Computed values

CdS2SeZn2 (#156); r2SCAN; cell volume per atom 22.4 Å³ per atom
N5Ni3ScV (#38); MACE-MPA-0 (machine-learned potential); cell volume per atom 14.0 Å³ per atom